DFT results

Ti4Ga2GeC [P-3m1], 1 + 1 superlattice | LDA | density of states within about 0.4 eV of the Fermi level: 0.695 states/eV per atom
TiGaRuIr [F-43m], 1 + 1 superlattice | SevenNet-l3i5 (machine-learned potential) | formation energy: -0.8 eV per atom
MnSeTe, nanosheet, two layers, turned 180°, Se over Se | rVV10 (remark: doubtful) | work function: 4.7 eV
CoGe [Pnma] | PET-OMat-S (machine-learned potential) | formation energy: -0.2 eV per atom
Nb2NiPtGe2 [Pmc21], 1 + 1 superlattice | r²SCAN | density of states within about 0.4 eV of the Fermi level: 0.579 states/eV per atom
VPdPt [Pmmm], 1 + 1 superlattice | PET-MAD-S 1.6 (machine-learned potential) | shear modulus (Hill average): 90.24 GPa | Young's modulus (Hill average): 235.9 GPa | Poisson's ratio (Hill average): 0.307 | longitudinal speed of sound in a polycrystal: 4.863 km/s | transverse speed of sound in a polycrystal: 2.566 km/s | elastic Debye temperature: 352.4 K
V2CoIrNi2Si6 [Pc], 2 + 2 superlattice | HSE06 | volume: 14 Å³ per atom
Cd2TaN3 [Cmc2_1] | r²SCAN | hole mass (harmonic mean over directions): 1.435 m_e